Formula & Space group & Case & Method & Remark & Result \\
\hline
α-Al2O3 & R-3c, No. 167 & point defect Ir_{Al}, spin-polarized, total moment 2 μB at charge state -2 and 1 μB at charge state -3 & HSE06 & one charge is never the lowest (negative U); the spin is unsure; one vibration describes it poorly; such values missed their lab check & Huang–Rhys factor S for relaxation in charge state -2 from the geometry of charge state -3 100; energy of the effective phonon mode at charge -2, 1D configuration coordinate for the -2/-3 transition 22 meV; energy of the effective phonon mode at charge -3, 1D configuration coordinate for the -2/-3 transition 30 meV; emission linewidth at 0 K for hole capture by the -3 charge state 0.57 eV \\
gaseous SiFClI2 & - & name: chlorofluorodiiodosilane & PBE0-D3(BJ)//ωB97X-D3(BJ) & - & vertical ionization potential 9.60 eV; first adiabatic ionization energy 9.46 eV \\
a-SiO2 with 4.1 OH/nm² & - & reaction O-H* + SiH2I2 → O-SiH2I* + HI (first ligand exchange), surface cell area 1.45 nm² & RPBE//r2SCAN+rVV10 & r2SCAN+rVV10 missed its lab check on barriers; one patch of a glass that a learned potential made & barrier height referenced to the adsorbed state 0.78 eV; transition state energy with respect to the isolated reactants 0.98 eV; reverse activation barrier measured from the adsorbed final state 0.78 eV; overall activation energy, largest rise from any state to a later one, with desorption included 0.98 eV \\
a-InGaZnO4 (low density, 5.53 g/cc) & - & O atom (bonded to 2 In, 1 Ga and 1 Zn at 1.98 to 2.29 Å), sample 1, generated by quenching, no defect introduced & LAK on r2SCAN geometries & such values missed their lab check; a learned potential made the glass & oxygen-17 quadrupolar coupling C_Q -2.38 MHz \\
transition state for diffusion of H into the stepped Ir(211) surface & - & 9.6 H/nm² (7/cell), weakest-bound adatom, surface ↔ subsurface (≤ 2.15 Å deep), most stable site of each, rest on the surface & rev-vdW-DF2 & - & greatest distance moved by a host atom under the combined influence of the cell's H atoms 0.15 Å; lattice distortion energy of the host per cell, induced by all H atoms together 0.46 eV \\
ZB AlN containing 8.33% gadolinium (cation basis) & - & zero external stress, random alloy modelled by one Al44Gd4N48 SQS & r²SCAN & not checked against measurements & cell parameter a 4.449 Å \\
ZrO2 & P42/nmc & interstitial Co, with the pure elements as reservoirs & HSE06 & a lower state may be missing; a hybrid suits this metal reservoir poorly; not checked against measurements & ΔH_f (E_F = E_VBM + E_g/2) 1.09 eV; defect charge state q (E_F at midgap) 2 e; charge-state +6 formation energy (E_F at the VB maximum) -11.54 eV; charge-state +5 formation energy (E_F at the VB maximum) -10.37 eV; charge-state +3 formation energy (E_F at the VB maximum) -6.90 eV; charge-state +2 formation energy (E_F at the VB maximum) -4.65 eV \\
(O2)_i in a-Ga2O3 & - & at the edge of a void, where it stays an S = 1 O2 molecule at net charge 0, neither O attached to a metal atom & r²SCAN & a learned potential made the glass; not checked against measurements, and a related check on crystals missed; one site in one model & trap depth E_c − E_t (0/2−) 0.34 eV; trap depth E_c − E_t (0/−) 0.02 eV; trap depth E_c − E_t (−/2−) 0.65 eV \\
NiCl2(10-14) slab with one more NiCl2 unit & - & reaction Ni(CH3)2* → Ni(CH3)2(g) at the added Ni atom (originally bonded to 4 Cl), surface unit cell of 1.44 nm² & RPBE//r2SCAN+rVV10 & not checked against measurements; another spin state is close in energy & energy change on desorption of the etch product 1.05 eV \\
hydroxylated monoclinic HfO2(-111) surface (2.3 terminal OH/nm², 2.3 bridging OH/nm²) & - & O atom (in C9H17HfN2O3; bonded to O and C) of the adsorbed product of the step O-Hf(C5H5)(NMe2)2* + O3 → O-Hf(C5H5)(NMe2)(NMeCH2-OOOH)* (earlier: HfCp(NMe2)3 binds at O-H and loses NMe2 as HNMe2), coverage 0.76 × 10¹⁴ cm⁻² & r2SCAN ΔSCF on r2SCAN+rVV10 geometries & not checked against measurements; the product may have lower forms; less sure, as electrons probably drifted into a level that the hole pulls down & O 1s CLS vs. O-bonded O in gas-phase O3 -3.06 eV; core-hole screening component of the O 1s XPS shift relative to O-bonded O in gaseous O3 -2.18 eV \\
full-Heusler LuPd2Sn & - & r2SCAN-optimized geometry & r2SCAN+SOC + Boltzmann transport with a constant mean free path & the same calculation in r2SCAN missed its lab check & 295 K Hall concentration (unsigned, from the mean Hall coefficient) 1.81 ×10²² cm⁻³; carrier Hall mobility normalised to a mean free path of 1 nm at 295 K 2.49 cm²/Vs \\
a 3-atom Co cluster on bare Si(100), with buckled dimers (p(2×2)) & - & lowest form found, unreacted with the surface & r2SCAN+rVV10 & this method missed its lab check; an atom lies within the surface; rests on an intact structure that is metastable against reacting with the surface & E_b = [n E_adatom/slab − E_cluster/slab − (n − 1) E_slab]/n 0.05 eV; energy required to detach a single atom from the cluster onto the bare surface as an isolated adatom 0.16 eV; average binding energy per atom of the supported cluster, free-atom reference (positive = bound) 3.90 eV \\